First-principles data

Compound; Symmetry; Theory; Remark; Heat of formation [eV/atom]
TiZr3Te8; R-3m, rhombohedral; r2SCAN; doubtful: it includes the strain energy of another functional's geometry; -0.99
Bi3Eu2; Immm, orthorhombic; HSE06; -; -0.80